crystal  space group  system  method  remark  ε(0)  experiment
Lu1 Na1 O2  I4$_1$/amd, #141  (001) biaxial strain, ε = +0.75%  DFT (PBE)  -  22  -
ferroelectric cesium dihydrogen phosphate  -  (001) biaxial strain, ε = -0.8%  r2SCAN meta-GGA  -  6  unstrained CsH2PO4 (P21/m): static permittivity 6.15 (285 K, at 9.5 GHz)
Ca2 N2 Zn1  I4/mmm, #139  -  DFT (PBEsol)  doubtful  15  -
Janus SnSSe  P3m1, #156  +3.6% uniaxial deformation along [11$\bar{2}$0]  PBE+D3(BJ)  doubtful  20  -
beta-beryllium oxide  -  (001) biaxial strain, ε = +1%  DFT (PBEsol)  -  7  unstrained BeO (P63mc): static permittivity 6.4 (298 K, at 10 GHz)
Bi1 Ca2 Cl1  P3m1, #156  -  DFT (PBEsol)  doubtful  12  -
Cd1 Li1 O4 P1  I$\bar{4}$, #82  (110) biaxial strain, ε = +0.8%  DFT (PBE)  -  6  -
Ga2 In1 O6 Sc1  P$\bar{3}$m1, #164  -  DFT (PBEsol)  -  18  -
InGaAlP3  Imm2  +2% biaxial strain in the (001) plane, other dimensions held  DFT (PBE)  doubtful  13  -
Mg2 O3 Zn1  P$\bar{3}$m1, #164  -3.6% uniaxial deformation along [0001]  RPBE+D4  -  14  -
ordered In$_{0.5}$Al$_{0.5}$P  P3m1, #156  -  DFT (PBEsol)  -  12  -
SiC7  P-43m  -  DFT (PBEsol)  -  7  -
ordered Mg$_{0.5}$Zn$_{0.5}$O  R3m, #160  -  r2SCAN meta-GGA  -  7  -
Ag2 Al1 Ga1 O4  P$\bar{3}$m1, #164  -  DFT (PBEsol)  -  11  -
ordered MgS$_{0.5}$Se$_{0.5}$  P$\bar{4}$m2, #115  (001) biaxial strain, ε = -1%  DFT (PBEsol)  -  7  -
S2 Se4 Sn3  C2/m, #12  -  PBE+D3(BJ)  doubtful  19  -
sodium chloride (NaCl)  -  keeping the NaBr lattice  DFT (PBEsol)  -  12  unstrained NaCl (Fm-3m): static permittivity 5.85
NaCl-type strontium telluride  -  -1% uniaxial deformation along [111]  DFT (PBE)  -  12  -
tungsten disulfide (WS$_2$)  P6$_3$/mmc, #194  (0001) biaxial strain, ε = -3%  PBE+D3(BJ)  -  12  -
Al2 As3 Ga1  P3m1, #156  -  DFT (PBEsol)  doubtful  13  -
ordered Mg$_{0.5}$Cd$_{0.5}$Se  R3m, #160  (10$\bar{1}$0) biaxial strain, ε$_∥$ = +1%, ε$_⊥$ = 0  r2SCAN meta-GGA  -  8  -
tetragonal stannous fluoride  -  -  DFT (PBEsol)  -  17  -
A-lanthanum oxide  -  at p = 6 GPa  DFT (PBEsol)  -  22  La2O3 (hexagonal, P-3m1) at ambient pressure: static permittivity 30
K2NaCl3  P-3m1  -  DFT (PBEsol)  -  6  -
calcium chloride (CaCl$_2$)  Fm$\bar{3}$m, #225  shear strain of +3.38% between the [110] and [001] directions  DFT (PBEsol)  -  10  unstrained CaCl2 (deformed rutile, Pnnm): static permittivity 10.5
Al1 Ga1 In2 N4  I$\bar{4}$, #82  (001) biaxial strain, ε$_∥$ = +3%, ε$_⊥$ = 0  DFT (PBEsol)  doubtful  13  -
Cd2 Mg1 Se4 Zn1  P3m1, #156  -  DFT (PBEsol)  doubtful  10  -
calcium hydride chloride (CaHCl)  P4/nmm, #129  -  DFT (PBE)  -  8  -
matlockite-type bismuth oxyiodide  -  -  PBE+D3(BJ)  -  44  -
spinel Y2CdS4  Fd-3m  +3% biaxial strain in the (001) plane, other dimensions held  r2SCAN meta-GGA  -  15  -
MoSeTe  P63mc  +1% biaxial strain in the (0001) plane, other dimensions held  PBE+D3(BJ)  doubtful  17  -
2H-WSe2  P63/mmc  +0.5% biaxial strain in the (0001) plane  PBE+D3(BJ)  -  13  unstrained WSe2 (P63/mmc): static permittivity 16 (in the basal plane)